DFT results

Pd5Au2Ag (Pbam, no. 55); HSEsol; density of states within about 0.4 eV of the Fermi level 0.605 states/eV per atom
IrPdSi2 (Pmc2_1, no. 26), (010) surface, thickness t = 12.1 Å; DFT (r2SCAN) (remark: doubtful); work function 4.3 eV
Ir4PtAl5 (P4/mmm, no. 123), (110) surface, thickness t = 6.2 Å; DFT (LDA); work function 5.1 eV
KRuO3 (R-3m, no. 166); hybrid DFT (HSE06); density of states within about 0.2 eV of the Fermi level 0.392 states/eV per atom
Ca2Al3Si4 (P21); DFT (PBEsol); density of states within about 0.4 eV of the Fermi level 0.373 states/eV per atom
NbNiSi (Pnma), (100) surface, 9.3 Å film; SevenNet-0 (machine-learned potential); surface energy 2.5 J/m2
La2Ni4P3 (I-4m2, no. 119), neutral vacancy on the P sublattice (6-fold site), supercell size: 36 atoms; r²SCAN+SOC; density of states within about 0.4 eV of the Fermi level 0.465 states/eV per atom
La2YScO6 (R3), Ti substituting for La (site 2 of 2), 1 in 6; HSE12 (remark: doubtful); computed widest gap near the Fermi level 3.608 eV
Hf2ZnN, (11-20)-oriented film, ca. 10 Å thick, in the ordered crystal's own setting, outermost Zn sites occupied by Mn; hybrid DFT (HSE06); computed band gap 0.0 eV
HfNiGe (Pnma, no. 62), (010) surface, thickness t = 9.6 Å; HSE12s; work function 4.4 eV
Cs2HfBrI5 (I4mm, no. 107), neutral antisite I on the Hf sublattice, supercell size: 36 atoms; AM05; net spin moment of the cell 0.998 μB; largest spin moment on one atom 0.326 μB
In2Al5As4Sb3 (Cm, no. 8), neutral vacancy on the As sublattice (site 4 of 4), supercell size: 42 atoms; DFT (r2SCAN); mean outward shift of the defect site's first shell of neighbours -0.284 Å; largest shift of a host atom 0.889 Å
Cr (Pm-3n); AM05; density of states within about 0.4 eV of the Fermi level 0.849 states/eV per atom
Mg2AgGa8 (P4/mmm, no. 123); HSE03; density of states within about 0.4 eV of the Fermi level 0.327 states/eV per atom
TiMo3Te8 (Cm), I substituting for Te (site 1 of 4), 1 in 16; rVV10; density of states within about 0.4 eV of the Fermi level 0.411 states/eV per atom
MgCd2STe2 (Cm, no. 8); DFT (r2SCAN) (remark: doubtful); hole mass (harmonic mean over directions) 0.343 m_e